First-principles data

formula; theory; remark; E_th (thermochemical, 0 K) [eV]
the gas-phase ion-pair formation e⁻ + SnCl3(NiPr2) → SnCl3⁻ + NiPr2⁺ (rearranged) + e⁻; ωB97M-V//ωB97X-D3(BJ); not checked against measurements; 3.55